DFT results

compound  symmetry  method  N(E) within ~0.4 eV of E_F [states/eV per atom]
Pt14VTa  P4/mmm  SG4  0.982